Simulation summary

## CoMnAs [P-62m, #189]
DFT-r2SCAN results
ε2 at 0.5 eV excluding the intraband (Drude) term: 57
ε2 at 0.75 eV excluding the intraband (Drude) term: 30
ε2 at 1 eV excluding the intraband (Drude) term: 20
ε2 at 1.25 eV excluding the intraband (Drude) term: 20
ε2 at 1.5 eV excluding the intraband (Drude) term: 22
ε2 at 2 eV excluding the intraband (Drude) term: 20

## CrSe2 [P-3m1, #164]
r2SCAN+rVV10 results
ε2 at 0.5 eV excluding the intraband (Drude) term: 18
ε2 at 0.75 eV excluding the intraband (Drude) term: 11
ε2 at 1 eV excluding the intraband (Drude) term: 14
ε2 at 1.25 eV excluding the intraband (Drude) term: 16
ε2 at 1.5 eV excluding the intraband (Drude) term: 8.0
ε2 at 2 eV excluding the intraband (Drude) term: 6.6